Computed values

At the HSE level, the complex formed by N at the O position and a H interstitial (N(O)–H(i)) in quartz-type GeO2 (charge +1, spin 1/2, about C1 symmetry, nucleus: Ge with 3 O at 1.71 to 1.73 Å and 1 N at 1.91 Å, 1.91 Å from the atom with the most spin, mean of 2 alike) (remark: the isotropic part lacks core polarization) shows a ⁷³Ge hyperfine principal value A1 (ordered by increasing magnitude) of 12.3 MHz, a principal HFCC A(⁷³Ge), intermediate in magnitude of 12.5 MHz and a principal component of A(⁷³Ge) with the largest absolute value of 14.2 MHz.